Computed values

Crystal & Space group & Case & Method & Result \\
\hline
rhombohedral Ga₄N₃P & R3m, rhombohedral & - & r²SCAN & unit-cell parameter a 3.339 Å; c-axis length 33.27 Å; crystallographic density Dx 5.458 g/cc; average distance from each atom to its closest neighbor 1.994 Å \\
hexagonal GaB₂As₃ & P6₃mc, hexagonal & -1% biaxial strain in the (0001) plane & HSE06 & calculated bandgap 0.46 eV \\
LuGa2Al2 & I4/mmm & +2% biaxial strain in the (001) plane & AM05 & calculated bandgap 0.00 eV \\
monoclinic Mn₂CN₂O₂ & C2/m, monoclinic & - & rev-vdW-DF2 & electronic DOS in a window of about ±0.4 eV centered on the Fermi energy 0.446 states/eV per atom; maximum atom-resolved spin moment 3.169 μB \\
Ti2Ag2CoCuAl2 & P-4m2 & - & PBEsol+SOC & electronic DOS in a window of about ±0.2 eV centered on the Fermi energy 0.587 states/eV per atom; maximum absolute local orbital moment 0.023 μB \\
GeSiC3 & Imm2 & - & r²SCAN & unit-cell parameter a 2.802 Å; unit cell dimension b 16.17 Å; c-axis length 4.395 Å; crystallographic density Dx 4.561 g/cc; average distance from each atom to its closest neighbor 1.737 Å; min. Si–1NN distance 1.842 Å \\
hexagonal SnMg₂F₆ & P-62m, hexagonal & - & r²SCAN & crystallographic density Dx 3.848 g/cc; average distance from each atom to its closest neighbor 2.046 Å; unit-cell parameter a 5.087 Å; c-axis length 5.417 Å; mean distance between the magnesium site and the 6 closest atoms 1.994 Å \\
tetragonal Ti₂SiSbTe₂ & P-4m2, tetragonal & - & optB88-vdW & electronic DOS in a window of about ±0.2 eV centered on the Fermi energy 0.452 states/eV per atom \\
Hf6RhPb2 & P-62m & +2% uniaxial strain along [0001], other dimensions held & PBEsol & electronic DOS in a window of about ±0.2 eV centered on the Fermi energy 0.855 states/eV per atom; uniaxial tensile stress (negative in compression) 2.861 GPa \\
orthorhombic ScAlN₂ & Pca2₁, orthorhombic & - & PET-MAD-S 1.6 (machine-learned potential) & atomic volume 11.9 Å^3/atom \\
tetragonal Cs₂InCl₅ & P4/mmm, tetragonal & +1% uniaxial strain along [100], other dimensions held & HSE06 & average distance from each atom to its closest neighbor 2.819 Å; min. In–1NN distance 2.490 Å; maximum first-shell In–neighbour separation r_max 2.604 Å \\
monoclinic SO₃ & P2₁/c, monoclinic & - & rev-vdW-DF2 & harmonic average of the effective mass of holes over crystal directions 3.536 m_0 \\
trigonal Ga₂TeSe & P3m1, trigonal & - & PBEsol+D3 & atomic volume 26.3 Å^3/atom \\
tetragonal Ba₂Pt₃AgSn₄ & P-4m2, tetragonal & - & LDA & electronic DOS in a window of about ±0.2 eV centered on the Fermi energy 0.510 states/eV per atom \\
monoclinic AgInTeSe & Pc, monoclinic & P1 order with 50% unlike pairs & MACE-MPA-0 (machine-learned potential) & S-wave velocity of the polycrystalline material 1.452 km s⁻¹; Debye temperature from elastic constants 153.1 K \\
orthorhombic CS₂ & Pnma, orthorhombic & - & PBEsol & harmonic average of the effective mass of holes over crystal directions 1.592 m_0 \\